Computed values

We ran PBE on a neutral vacancy on the tantalum sublattice (V_Ta) in Ta2ZrSi6 (C222, orthorhombic) (periodic cell with 36 atoms) and found that its average outward displacement of the defect's nearest neighbors is -0.051 angstrom and its maximum atomic displacement in the host lattice is 0.140 angstrom.
We ran PBEsol on a neutral vacancy on the hafnium sublattice (V_Hf) in WHfO5 (Pmma, orthorhombic) (periodic cell with 28 atoms) and found that its average outward displacement of the defect's nearest neighbors is 0.068 angstrom and its maximum atomic displacement in the host lattice is 0.593 angstrom.